Q: What does HSE06 (partly with r2SCAN force constants) + T-matrix and Boltzmann transport give for a substitutional Pt impurity at the Si site in 4H-SiC (4H phase, h site of the Si sublattice, -1 charge state, spin moment 3 μ_B, excluding scattering by free carriers, isotropic average) (remark: the same calculation in r2SCAN missed its lab check on dopants that give free carriers; the defect's scattering is probably a little low; leaves out scattering by the defect's spin or reorientation; rough, as it's largely extrapolated to long waves; from a small supercell, whose images affect the defect strongly)?
A: The lattice thermal conductivity κ_L (300 K, 1e21 defects/cm³) is 37.3 W/(m K).